Computed values

Formula  Symmetry  System  Theory  Remark  Result
Al2Sc  Fd-3m  Sc on Al's site paired with one Al vacancy  RPBE  not checked against measurements  association energy (> 0 is attractive) for Al vacancy and Sc on Al's site 0.37 eV
clean AlN(10-10)  -  reaction In (adatom) + Al (top layer) → In (top layer) + Al (adatom) (an adatom's exchange into the top layer), 1.23 nm² cell  ωB97M-V//r²SCAN+rVV10  not checked against measurements  Ea 3.11 eV; reverse activation barrier Ea(rev) 0.88 eV
amorphous HfO2 with 6.7 OH/nm²  -  reaction [C2H5O]* + MoCl5 → Cl* + [C2H5O]MoCl4 at a full inhibitor layer of ethanol (bound by EtOH + OH* → C2H5O* + H2O; 5.9 per nm²), less one molecule per cell,, simulation cell cross-section 1.19 nm²  optB88-vdW//r²SCAN+rVV10  not checked against measurements; in the adsorbed product the ligand only bridges to the surface; one patch of a glass that a learned potential made  reaction energy from the separated reactants to the adsorbed products -2.10 eV
wurtzite-type AlN with zinc substituted on 12.5% and tin on 12.5% of the cation sites  -  cell and ions relaxed to zero stress, one Al36Zn6Sn6N48 SQS cell, single ferroelectric domain  r²SCAN+rVV10  this method missed its lab check  piezoelectric tensor component d33 5.8 pm/V; piezoelectric tensor component d31 -2.5 pm/V; piezoelectric tensor component d15 -3.7 pm/V; thin-film piezoelectric coefficient d33,f along c, substrate-clamped 4.24 pm/V
gas-phase dissociative ionization e⁻ + Si(nPr) → Si⁺ + nPr + 2 e⁻  -  -  PBE0-D3(BJ)//ωB97X-D3(BJ)  not checked against measurements  0 K thermochemical limit for the reaction 11.00 eV
gas-phase dissociative ionization e⁻ + Ge(OH)(hfac) → Ge(hfac)⁺ + OH + 2 e⁻  -  hfac: hexafluoroacetylacetonato  B2GP-PLYP-D3(BJ)//ωB97X-D3(BJ)  not checked against measurements  0 K thermochemical limit for the reaction 10.89 eV
bare Ru(0001)  -  bis(ethylcyclopentadienyl)ruthenium adsorbed on a full inhibitor layer of butanoic acid (bound by nPrCOOH → C4H7O2* + ½ H2; 6.3 per nm²), 1.57 nm² cell  rev-vdW-DF2//r²SCAN+rVV10  not checked against measurements  molecular adsorption energy (negative if bound) -0.50 eV
a-In–Ga–Zn–O with cation ratio In:Ga:Zn = 1:2:1  -  O atom (neighbours Ga at 1.80 Å (which has 3 O), Zn at 1.93 Å (4 O), In at 2.18 Å (6 O); 4.39 Å from the defect) at an O vacancy holding one H (charge 0; as H on metal; the missing O was bonded to 1 In and 2 Ga; nearest metals Ga at 1.9 Å, In at 2.1 Å, Ga at 2.6 Å, Zn at 2.7 Å and In at 3.3 Å)  HSE06 on r²SCAN geometries  a learned potential made the glass; this form is never the stable one in HSE06  Ns↑ − Ns↓ in the atom's PAW sphere 0.003 electrons; p-projected spin density integrated over the atomic PAW sphere 0.034 electrons
alpha-quartz silica  -  Zn interstitial (Zn_i)  DD-RSH-CAM  a lower state may be missing; this method missed its lab check  highest stable charge state 2 e; lowest thermodynamically stable charge state -2 e
amorphous ternary oxide containing indium and gallium in a mole ratio of 3 to 1  -  O atom (bonded to 3 In; 2.78 Å from the defect) at an O vacancy holding two H (charge 0; as two H on metals; the missing O was bonded to 3 In; nearest metals In at 1.9 Å, In at 2.1 Å, In at 2.1 Å, In at 3.7 Å and In at 3.7 Å)  HSE06 on r²SCAN geometries  such values missed their lab check; a learned potential made the glass  oxygen-17 quadrupolar coupling C_Q 6.42 MHz
surface reaction cyclo[C(CH2CH3)(SiI2)CHCHCHCH](ads) → cyclo[C(CH2CH3)(SiI)CHCHCHCH](ads) + I(ads) on IrSi(011) (Si termination, b < a < c setting)  -  -  harmonic transition-state theory on optB88-vdW//rev-vdW-DF2  the same calculation in rev-vdW-DF2 missed its lab check on barriers  decadic logarithm of the forward rate coefficient in s⁻¹ at 200 °C 10.9; decadic logarithm of the forward rate coefficient in s⁻¹ at 300 °C 11.1; decadic logarithm of the forward rate coefficient in s⁻¹ at 400 °C 11.3; log10 of the reverse rate constant in s⁻¹ at 300 °C, per site at unit coverages 9.8
gaseous GaH2Cl  -  name: chlorodihydridogallium  binary-encounter-Bethe (BEB) theory on Hartree-Fock orbitals with an ωB97M-V threshold  not checked against measurements  total electron impact ionisation cross-section at 12 eV 0.118 Å²; total electron impact ionisation cross-section at 15 eV 1.03 Å²; total electron impact ionisation cross-section at 20 eV 2.79 Å²; total electron impact ionisation cross-section at 30 eV 5.00 Å²; total electron impact ionisation cross-section at 50 eV 6.66 Å²; total electron impact ionisation cross-section at 70 eV 6.94 Å²
bixbyite indium oxide  -  F-vacancy pair (F_O–V_In), charge -1, spin 1/2, on the In site with 6 O at a mean 2.19 Å, about C1 symmetry, nucleus: O with 3 In at 2.17 to 2.28 Å, with the most spin  HSE06  this charge is never the stable one  ¹⁷O Fermi contact term -51.5 MHz; uniaxial hyperfine constant b of the oxygen-17 nucleus (A∥ = a + 2b) -132 MHz; eQV_zz/h at the ¹⁷O nucleus -13.5 MHz; asymmetry of the EFG tensor 0.08; local spin population from Voronoi analysis 0.904 electrons; Ns↑ − Ns↓ in the atom's PAW sphere 0.013 electrons
RhAl  Pm-3m  free-standing 0.81 nm diameter [111] nanowire, 20 atoms per repeat, as Al10Rh10  RPBE on rescaled r²SCAN geometries  -  density of states at the Fermi level 0.342 states/(eV atom)
aqueous conversion of [Mn(OH)3(H2O)3] (octahedral, quintet) to [Mn(OH)3(H2O)] (square planar, quintet)  -  balancing H2O in the liquid state  PBE0-D3(BJ)/SMD//B3LYP-D4 with no outer waters  not checked against measurements  standard-state Gibbs free energy change (25 °C) 6.4 kJ mol⁻¹
germanium–iridium neutral-atom pair in isolation  -  lowest-energy electronic solution found, vs. two non-interacting atoms  scalar-relativistic MP2  not checked against measurements; lacks spin-orbit coupling, which matters here  interatomic potential at 1 Å 188.3 eV; interatomic potential at 1.1 Å 116.9 eV; interatomic potential at 1.2 Å 71.26 eV; interatomic potential at 1.3 Å 42.60 eV; interatomic potential at 1.4 Å 24.35 eV; interatomic potential at 1.5 Å 12.69 eV
gaseous [BaEt2]2  -  -  PBE0-D3(BJ)  -  permanent dipole moment 0.43 D; energy of the highest-lying occupied molecular orbital -4.32 eV; theoretical frontier orbital energy gap 3.51 eV; zero-point vibrational energy 653.5 kJ mol⁻¹; standard entropy S° at 298 K 603 J/(mol K); harmonic frequency of the strongest IR band 3008 cm⁻¹
transition state of the gas-phase reaction Ru(cyclo[CHCHCHCHN])(EtCp) + SiH(NH2)3 → RuH(EtCp) + Si(NH2)3(cyclo[NCHCHCHCH])  -  singlet path; second reactant: a molecular model of a hydride on nitride; surface modeled: silicon nitride  ωB97X-D3(BJ)  another of the model's groups binds in the highest saddle, which may lie too low  imaginary-mode wavenumber (magnitude) 79 cm⁻¹; length of the additional Ru-N bond between the two reactants 2.19 angstrom; Mayer bond order of the extra ruthenium–nitrogen bond connecting the two reactant fragments 0.39; length of the additional Ru-Si bond between the two reactants 2.48 angstrom; Mayer bond order of the extra ruthenium–silicon bond connecting the two reactant fragments 0.33; Hirshfeld group charge Q of the atoms originating from the first reactant -0.04 e
pristine monoclinic HfO2(-111)  -  reaction Hf(hfac)3* + Hhfac(g) → Hf(hfac)4* + H* (on O) at a top Hf atom (originally bonded to 6 O), 1.31 nm^2 surface supercell  rev-vdW-DF2//r²SCAN+rVV10  not checked against measurements; a state may be metastable; crowded by its periodic images  reaction energy for uptake of the ligand -0.78 eV
lanthanum palladium antimonide LaPd2Sb2  P4/nmm, tetragonal  r2SCAN-optimized geometry  LAK + Boltzmann transport with a constant mean free path  the same calculation in r2SCAN missed its lab check  apparent charge-carrier density from the modulus of the mean Hall constant at 295 K 2.24 ×10²² cm⁻³; Hall mobility at 295 K normalized to a 1 nm mean free path 1.31 cm² V⁻¹ s⁻¹
gaseous SF4Cl⁺  -  singlet, cation of: chlorotetrafluorosulfur  ωB97X-D3(BJ)  -  zero-point energy 0.447 eV; min. harmonic vib. freq. 160 cm⁻¹; highest normal-mode frequency (harmonic) 1045 cm⁻¹
gas-phase dissociative electron attachment e⁻ + SeH(OiPr) → Se(OiPr)⁻ + H  -  -  ωB97M-V//ωB97X-D3(BJ)  not checked against measurements  0 K thermochemical limit for the reaction 1.09 eV
the reaction CH3C* → CH3* + C* on Sc/Si-terminated ScSi(010) (axes c < a < b)  -  -  RPBE//rev-vdW-DF2  not checked against measurements; the program warned about an electronic state  energy of reaction with all species adsorbed separately 0.45 eV
gaseous B(CO)  -  name: carbonylboron  ωB97M-V//ωB97X-D3(BJ)  -  B 2p character of the vertically ionized orbital 47 %; O 2p character of the vertically ionized orbital 23 %; C 2p character of the vertically ionized orbital 19 %; proportion of the orbital losing an electron on vertical ionization that is not described by the free atoms' occupied shells 12 %; hole-orbital RMS radius (vertical ionisation) 1.5 angstrom
amorphous Si3N4 film surface with NH2 and NH site densities of 4.3 and 4.3 nm⁻², respectively  -  reaction [C2H3O2]* + MoO2Cl2 → Cl* + [C2H3O2]MoO2Cl at a full inhibitor layer of acetic acid (bound by AcOH + NH2* → C2H3O2* + NH3; 4.3 per nm²), less one molecule per cell,, simulation cell cross-section 1.16 nm²  HSE06-D3(BJ)//r²SCAN+rVV10  not checked against measurements; its edge-sharing tetrahedra may be unusually reactive; one patch of a glass that a learned potential made; the slab has a lower form  reaction energy from the separated reactants to the adsorbed products -0.15 eV; reaction energy including product desorption, relative to the separated reactants 0.23 eV
formation of H2O and Si(OH)2(SiH3)(OSiH3) from H2O2 and Si(OH)2(SiH3)2 in aqueous solution  -  undissociated species, c = 1 mol/L, pure H2O as implicit solvent only  ωB97M-V/SMD//B3LYP-D4  checked against only a few measurements  Gibbs free energy of reaction at 25 °C -546.1 kJ mol⁻¹; ΔE_rxn (electronic) -561.4 kJ mol⁻¹
reaction MoCp(CO)2(NO)* → MoCp(CO)(NO)* + CO* on Mo(110) precovered with 11.4 O per nm²  -  cell cross-section 1.75 nm^2  r²SCAN+rVV10//rev-vdW-DF2  the same calculation in rev-vdW-DF2 missed its lab check on clean surfaces' barriers; the layer has a lower arrangement that the search missed; the barrier may be too high, as the path starts above the reactants' lowest state; the layer rearranges into a higher form than its reference, and a lower one may exist; the clean surface's cell may differ in width  ETS(covered) − ETS(clean), both relative to the gas phase 3.77 eV
amorphous InGaZnO4 with 6.9 OH groups/nm²  -  surface Ga atom (bonded to H and 3 O; 1.0 Å below the adsorbate-free surface's top heavy atom) beside reacted SiH(NMe2)3 (split into C6H18N3Si (on O) and H (on Ga)), at a coverage of 0.86/nm²  PBEsol ΔSCF on r²SCAN+rVV10 geometries  its lab check passed, but had no case like this; one small patch, and a learned potential made the glass; the surface is metastable, as it has a lower form; other products may be lower  Ga 2p3/2 CLS relative to the substrate component 0.27 eV
chromium–rhenium neutral-atom pair in isolation  -  spin treatment: unrestricted, state: lowest found  scalar-relativistic Hartree-Fock  unlike r2SCAN's  net number of unpaired spins at a separation of 0.4 Å 3
S at the asymmetric 31° grain boundary (-5 -3 4)/(-3 2 1) in θ-CuAl2  -  energetically lowest configuration sampled, 3.63 solute atoms per square nanometre  PBEsol  not checked against measurements; the solute changed the boundary's structure; a lower structure may exist  segregation energy averaged over the solute atoms (from the most favourable site in bulk CuAl2, negative for binding) -1.10 eV
polar orthorhombic Hf0.5Zr0.5O2 (space group 29) with cation-site Zn at 3.12% and compensating O vacancies on 1.56% of the O sublattice  -  zero external stress, single Zr16Hf15ZnO63 SQS cell, concerted ferroelectric switching via tetragonal geometry  r²SCAN+rVV10  -  volume per cation at the transition state 33.57 Å3; theoretical VBM–CBM gap (at the transition state) 4.31 eV
substitutional Co–Se vacancy complex, with Co at the W site, in freestanding monolayer 2H-WSe2  -  -  HSE06  such values missed their lab check  donor level (+1/0) above Ev 0.29 eV; donor level (+1/0) below Ec 1.79 eV; Fermi-level position of the +1/0 charge-state transition, with the vacuum level as zero -5.18 eV; acceptor level (0/-1) above Ev 1.23 eV; acceptor level (0/-1) below Ec 0.84 eV; Fermi-level position of the 0/-1 charge-state transition, with the vacuum level as zero -4.24 eV